First-principles data

According to r2SCAN+rVV10, CoCrSe4 (space group P2/m) has a N_3d(EF) of Co in states/(eV·Co atom) of 0.92, a N_3d(EF) of Cr in states/(eV·Cr atom) of 0.40 and a N_4p(EF) of Se in states/(eV·Se atom) of 0.49.
At the r2SCAN meta-GGA level, SrCaNi2As2 (space group P-3m1) shows a 11 component of the elastic stiffness tensor in Voigt notation of 160 GPa, a 12 component of the elastic stiffness tensor in Voigt notation of 71.0 GPa, a 13 component of the elastic stiffness tensor in Voigt notation of 42.3 GPa, a 33 component of the elastic stiffness tensor in Voigt notation of 101 GPa, a 44 component of the elastic stiffness tensor in Voigt notation of 36.5 GPa and a 14 component of the elastic stiffness tensor in Voigt notation of 2.0 GPa.